According to DFT (r2SCAN), the O interstitial at the coincidence-lattice interface between Al3Sc(111) and N-terminated TiN(111) (most stable site, one solute atom per 0.87 nm², matched at 1:4 surface cells, rotated by 0°, TiN strained by -3.4% and -3.4%) (remark: an idealized interface, with no sites tried inside the TiN) has a shortest O-Al distance from the solute of 1.80 angstrom, a shortest O-Sc distance from the solute of 2.07 angstrom and a Voronoi cell volume of the O solute of 10.2 Å^3.